| formula | symmetry | case | theory | result |
|---|---|---|---|---|
| CuSnAsS<sub>4</sub> | Imma, #74 | neutral As antisite on the Sn site, 28-atom cell | DFT (PBEsol) | computed gap between filled and empty levels 0.000 eV |
| Al<sub>3</sub>PAs<sub>2</sub> | Imm2, #44 | Ti atom occupying an Al lattice site (next to 2 As and 2 P), 1 in 15 | HSE06 hybrid DFT | computed gap between filled and empty levels 1.792 eV; net spin moment of the cell 1 μB; largest spin moment on one atom 0.907 μB |
| silver tricyanomethanide (AgC<sub>4</sub>N<sub>3</sub>) | Ima2, #46 | B atom occupying a N lattice site (site 2 of 2), 16.7% B | DD-RSH-CAM | computed gap between filled and empty levels 3.461 eV |
| CdHg<sub>7</sub>S<sub>3</sub>Te<sub>5</sub> | P1, #1 | Cl atom occupying a Te lattice site (site 1 of 5), 1 in 10 | HSE06 hybrid DFT | computed gap between filled and empty levels 0.000 eV |
| BaInCrF<sub>6</sub> | P3m1, #156 | Cd atom occupying an In lattice site, 1 in 6 | HSE06 hybrid DFT | computed gap between filled and empty levels 1.711 eV; net spin moment of the cell 19 μB; largest spin moment on one atom 2.574 μB |
| Hg2STe | I-42d | - | HSE03 | computed gap between filled and empty levels 0.017 eV |
| SrZnB<sub>2</sub>O<sub>5</sub> | C2, #5 | neutral B-site vacancy, 27-atom cell | DD-RSH-CAM | computed gap between filled and empty levels 5.598 eV; net spin moment of the cell 1 μB; largest spin moment on one atom 0.613 μB |
| Mg2AgAlTe4 | I-42m | Sb substituting for Te, 1 in 20 | revM06 | computed gap between filled and empty levels 2.523 eV; net spin moment of the cell 1 μB; largest spin moment on one atom 0.452 μB |